crystal & space group & functional & plasma frequency ω$_{p}$ [eV] & rms electron group velocity at E$_{F}$ [×10⁵ m/s] & figure of merit ρ$_{0λ}$ [×10⁻¹⁶ Ω m²] & lowest plasma frequency ω$_{p}$ [eV] & largest principal value of ω$_{p}$ [eV] & resistivity–mean free path product along the best axis [×10⁻¹⁶ Ω m²] \\
\hline
Ca2 Ir2 P1 & C2/c & r2SCAN & 2.33 & 3.97 & 40.9 & 1.28 & 3.47 & 20.4 \\
Zr5BSb3 & P63/mcm & r2SCAN & 2.43 & 3.86 & 33.7 & 2.25 & 2.75 & 25.4 \\